{"formula": "amorphous In-Ga-Zn oxide (In:Ga:Zn = 4:1:1)", "case": "O atom (bonded to 1 In, 1 Ga and 2 Zn; 3.36 Å from the defect) at an O vacancy (charge +2; the missing O was bonded to 3 In and 1 Zn; nearest metals In at 2.4 Å, In at 2.4 Å, In at 2.5 Å, Zn at 2.5 Å and Zn at 3.2 Å)", "xc": "LAK on r2SCAN geometries", "remark": "such values missed their lab check; a learned potential made the glass", "¹⁷O quadrupolar coupling constant C_Q [MHz]": 2.01}